{"formula": "K2Zn2STeSe", "sg": "Cm", "xc": "r2SCAN", "remark": "doubtful", "electron effective mass [m_0]": 0.37}